Computed values

compound & symmetry & theory & remark & mixing energy relative to Li$_2$PbSnS$_2$Se$_2$ and Li$_2$PbGeS$_2$Se$_2$ in the P2 structure [meV per atom] \\
\hline
Li4Pb2SnGeS4Se4 & P2 & vdW-DF3-opt1 & doubtful: it includes the strain energy of another functional's geometry & 3.463 \\